DFT results

| compound | space group | case | functional | remark | calculated energy gap [eV] |
|---|---|---|---|---|---|
| tetragonal YSc<sub>2</sub>Sb<sub>3</sub>(100) slab | I4/mmm, No. 139 | 6.3 Å thin film | r²SCAN | - | 0.0 |
| trigonal W<sub>2</sub>RuNi<sub>2</sub>Si<sub>4</sub>(11-20) slab | P3m1, No. 156 | 5.9 Å thin film | GGA-PBEsol | - | 0.0 |
| orthorhombic LaNi<sub>2</sub>PN | Cmcm, No. 63 | - | GGA-PBEsol | - | 0.0 |
| orthorhombic Ca<sub>2</sub>CdBi<sub>2</sub> | Cmc2<sub>1</sub>, No. 36 | - | r²SCAN+D3(BJ)-ATM+SOC | doubtful: the gap is so narrow that the bands may be crossed or inverted | 0.0 |
| tetragonal SrGeN<sub>2</sub> | I-42d, No. 122 | - | HSE | - | 4.0 |
| hexagonal SrIn<sub>5</sub>(10-10) slab | P6/mmm, No. 191 | 4.5 Å thin film | HSEsol | - | 0.0 |
| Ba2AuN | R3m | - | HSE | - | 1.5 |
| tetragonal SrPtAgGa<sub>2</sub>(100) slab | P4/nmm, No. 129 | 8.8 Å thin film | HSE | - | 0.0 |
| monoclinic CoNiInSb(001) slab | P2<sub>1</sub>, No. 4 | 15.3 Å thin film | HSE12s+SOC | - | 0.0 |
| tetragonal AgCuAl<sub>2</sub>Se<sub>4</sub> | I-42m, No. 121 | - | r²SCAN | - | 1.1 |
| tetragonal ScZrIn(100) slab | I4mm, No. 107 | 4.9 Å thin film | GGA-PBEsol | - | 0.0 |
| tetragonal LaAu<sub>2</sub>Ag<sub>2</sub>(100) slab | I4/mmm, No. 139 | 6.0 Å thin film | r²SCAN+SOC | - | 0.0 |
| Sc8Rh4Co2NiPd | P2/m | - | BEEF-vdW | - | 0.0 |
| orthorhombic BaCu<sub>2</sub>Ga<sub>5</sub>(010) slab | Immm, No. 71 | 17.7 Å thin film | HSE | - | 0.0 |
| Au3In2Sn | P21/m | - | GGA-PBEsol | - | 0.0 |
| monoclinic ordered Hf<sub>0.5</sub>Zr<sub>0.5</sub>SSe | C2/m, No. 12 | ultrathin sheet, thickness 1 layer | HSE03 | - | 1.3 |